| Crystal | Symmetry | Functional | Small-sphere absorption in water over the 400–700 nm range [μm²/μm³] | Small-sphere absorption in water over the 700–1350 nm range [μm²/μm³] |
|---|---|---|---|---|
| Sc2ZrIr9 | P4/mmm | DFT-r2SCAN | 13 | 3.5 |
| MgPd3Au4 | C222 | DFT-r2SCAN | 21 | 5.3 |